Computed values

| Formula | Symmetry | Method | Lattice parameter a [Å] | Lattice parameter c [Å] | Crystal density [g/cm³] | Average nearest-neighbor distance [Å] | min. C–1NN distance [Å] | d_max from C to its first coordination shell [Å] | experiment |
|---|---|---|---|---|---|---|---|---|---|
| NbC | P-6m2 | r²SCAN | 3.059 | 2.862 | 7.512 | 2.273 | 2.273 | 2.273 | NbC (NaCl type, Fm-3m): density 7.85 g/cm³ (X-ray density) |